Simulation summary

With DFT (r2SCAN), we obtain for Cu2Am in #191 an Am 6d contribution to N(EF) in states per eV per Am atom of 0.75, an Am 5f contribution to N(EF) in states per eV per Am atom of 0.53 and a Cu 3d contribution to N(EF) in states per eV per Cu atom of 0.076. Calculations on Mg4RhPdGe2 in P-6m2 with DFT (r2SCAN) yield a Rh 4d contribution to N(EF) in states per eV per Rh atom of 0.25, a Pd 4d contribution to N(EF) in states per eV per Pd atom of 0.10, a Ge 4s contribution to N(EF) in states per eV per Ge atom of 0.035 and a Ge 4p contribution to N(EF) in states per eV per Ge atom of 0.28. With DFT (r2SCAN), we obtain for CaY2In in P4/mmm a Ca 3d contribution to N(EF) in states per eV per Ca atom of 0.23, an Y 4d contribution to N(EF) in states per eV per Y atom of 0.81, an In 5s contribution to N(EF) in states per eV per In atom of 0.004 and an In 5p contribution to N(EF) in states per eV per In atom of 0.21. With DFT (r2SCAN), we obtain for AgRu4Hf5 in #123 a Hf 5d contribution to N(EF) in states per eV per Hf atom of 0.39, a Ru 4d contribution to N(EF) in states per eV per Ru atom of 0.14 and an Ag 4d contribution to N(EF) in states per eV per Ag atom of 0.083. Calculations on trinickel boride in #63 with DFT (r2SCAN) yield a Ni 3d contribution to N(EF) in states per eV per Ni atom of 0.67 and a B 2p contribution to N(EF) in states per eV per B atom of 0.22. Calculations on Mg2Zn17 in R-3m with DFT (r2SCAN) yield a Zn 3d contribution to N(EF) in states per eV per Zn atom of 0.007. Calculations on Ti2MnPdPt2Al2 in P-4m2 with DFT (r2SCAN) yield a Ti 3d contribution to N(EF) in states per eV per Ti atom of 0.84, a Mn 3d contribution to N(EF) in states per eV per Mn atom of 0.94, a Pd 4d contribution to N(EF) in states per eV per Pd atom of 0.21, a Pt 5d contribution to N(EF) in states per eV per Pt atom of 0.24 and an Al 3p contribution to N(EF) in states per eV per Al atom of 0.22. Calculations on Sn2RhY2 in #12 with DFT (r2SCAN) yield an Y 4d contribution to N(EF) in states per eV per Y atom of 0.60, a Rh 4d contribution to N(EF) in states per eV per Rh atom of 0.40, a Sn 5s contribution to N(EF) in states per eV per Sn atom of 0.019 and a Sn 5p contribution to N(EF) in states per eV per Sn atom of 0.27.